Within PBEsol+DMFT, a neutral Cu vacancy in CuFe2S3 [Pnma] (24-atom cell) is found to have a maximum dynamically screened moment of a d shell in the paramagnetic state of 0.558 μ_B and a max. d-shell μ_inst of 1.898 μ_B.
Within DFT (r2SCAN), the (001) facet of B2CU [Pmma, No. 51] (12.2 Å thin film) is found to have an E_vac − E_F of 4.45 eV.
Within HSE12s, a (11-20) film of AsPd2Te (~8 Å thick, outermost Te replaced by Se) is found to have an E_vac − E_F of 5.16 eV.
The (001) surface of Ti3W [Cmcm] (6.6 Å film) was studied in WC, where its calculated band-gap energy equals 0.00 eV.
Within hybrid DFT (HSE06), the Zr(V) defect in L10 RhV (site fraction 1/16) is found to have an energy of substitution of -0.73 eV.
The (110) facet of CuGa2Pd3 [P4/mmm, No. 123] (8.9 Å thin film) was studied in TM, where its density of states within about 0.2 eV of the Fermi energy equals 0.392 states/eV per atom.
A sheet of ordered InSe0.5S0.5 [Imm2, No. 44] (1-layer) was studied in r²SCAN+D3(BJ), where its CBM effective mass equals 0.23 m0.
The neutral Mn(i) defect in rosiaite-type manganese antimonate (supercell size: 27 atoms) was studied in DFT (r2SCAN), where its greatest distance moved by any host atom equals 1.598 Å.
Within r²SCAN+rVV10, a sheet of HfS2 (hafnium disulfide) [R-3m, No. 166] (thickness of 2 layers) is found to have an ionization energy of 6.69 eV.
Within DFT (r2SCAN), a sheet of Br2CoO3Sb2 [P-1, No. 2] (thickness of 2 layers) (remark: not the ground state) is found to have an electron affinity χ of 3.98 eV.
The (001) facet of Ba2O3Pd [Immm, No. 71] (6.6 Å thin film) was studied in DFT-LDA, where its E_vac − E_F equals 2.62 eV.
The neutral Sc(In) defect (site 1 of 3) in In3N6Sc2Y [P4mm, No. 99] (48-atom supercell, elemental reference states) was studied in PET-OMat-S (machine-learned potential), where its defect formation enthalpy ΔH_f equals -4.30 eV.
The (10-10) facet of As2FeNb6 [P-62m, No. 189] (6.1 Å thin film) was studied in DFT (PBEsol), where its surface formation energy equals 1.95 J m-2.
Within LDA+SOC, the (11-20) facet of BeHgS2 [R3m, No. 160] (9.3 Å thin film) (remark: doubtful: it includes the strain energy of another functional's geometry) is found to have a surface formation energy of 0.29 J m-2.
Within vdW-DF-cx, the Br(Te) defect (next to 3 Ta) in HfS2TaTe2 [P3m1, No. 156] (dopant: Br, 12.5%) is found to have a density of states within about 0.4 eV of the Fermi energy of 0.416 states/eV per atom.
The (110) facet of Fe8Zn [I4/mmm, No. 139] (11.9 Å thin film) was studied in HISS, where its density of states within about 0.2 eV of the Fermi energy equals 0.298 states/eV per atom, its spin polarisation near the Fermi level equals -23.48 % and its maximum local spin moment equals 3.363 μ_B.